Crystal & Symmetry & Case & Theory & Remark & Specific surface energy [J/m²] \\
\hline
Co3NiCu3 & Imm2 & (010) surface, 3.5 Å film & EAM (force field) & - & 1.9 \\
(100)-oriented Cs2CaI4 surface & I4/mmm & 15.1 Å slab & HSE06 & - & 0.1 \\
(001)-oriented NbSn2 surface & I4/mmm & 18.5 Å slab & HSE06 & doubtful: it includes the strain energy of another functional's geometry & 1.1 \\
(100)-oriented Ti6MoCu surface & I4/mmm & 6.4 Å slab & EAM (force field) & - & 1.5 \\
(010)-oriented InGaSe3 surface & Cc & 6.0 Å slab & r2SCAN & - & 0.3 \\
Ti2RuNiSb2 & I-42d & (110) surface, 10.6 Å film & SevenNet-l3i5 (machine-learned potential) & - & 1.2 \\
(110)-oriented HfZrBi surface & I4mm & 10.6 Å slab & r2SCAN+SOC & doubtful: it includes the strain energy of another functional's geometry & 1.3 \\
RhCo3Ni2 & P3m1 & (11-20) surface, 3.8 Å film & PBEsol & - & 2.7 \\
(001)-oriented IrAg2Zn8 surface & Immm & 11.3 Å slab & r2SCAN & - & 1.0 \\
(110)-oriented YSc2Al surface & P4mm & 11.7 Å slab & HSE06 & doubtful: it includes the strain energy of another functional's geometry & 1.1 \\
(100)-oriented CaGa3Al surface & I4mm & 13.0 Å slab & PBEsol & - & 0.8 \\
(010)-oriented Sc6Se5S surface & C2/m & 5.7 Å slab & r2SCAN & - & 0.9 \\
(100)-oriented Ag2Zn3Ga2 surface & C2/m & 17.3 Å slab & LDA & doubtful: it includes the strain energy of another functional's geometry & 1.2 \\
(100)-oriented VZnGa2 surface & I-4m2 & 7.3 Å slab & r2SCAN & doubtful: it includes the strain energy of another functional's geometry & 1.9 \\
Rh4CoNi5 & C2/m & (100) surface, 19.1 Å film & AM05 & doubtful: it includes the strain energy of another functional's geometry & 2.8 \\
(11-20)-oriented RuCo2Ni2Al5 surface & Cm & 8.1 Å slab & HISS & doubtful: it includes the strain energy of another functional's geometry & 2.1 \\
(101)-oriented YSc4Ir5 surface & P4/mmm & 9.5 Å slab & r2SCAN & - & 2.3 \\
(010)-oriented Ca6S5 surface & C2/m & 17.9 Å slab & HSE06 & - & 0.9 \\
CaY2O2 & I4/mmm & (100) surface, 9.7 Å film & LDA & doubtful: it includes the strain energy of another functional's geometry & 0.9 \\
(001)-oriented TiNi4P2 surface & P42/mnm & 7.0 Å slab & HSE06 & doubtful: it includes the strain energy of another functional's geometry & 2.1 \\
(001)-oriented rock salt gadolinium bismuthide surface & - & 12.6 Å slab & HSE06 & doubtful: it includes the strain energy of another functional's geometry & 0.5 \\
LaAuCu2 & R3m & (11-20) surface, 8.6 Å film & MACE-MPA-0 (machine-learned potential) & - & 0.9 \\
(100)-oriented SrNbIr surface & P4/nmm & 4.5 Å slab & r2SCAN+D3(BJ) & - & 1.4 \\
(11-20)-oriented Sc4Ru2ZnGa surface & R-3m & 11.4 Å slab & r2SCAN+rVV10 & doubtful: it includes the strain energy of another functional's geometry & 1.8 \\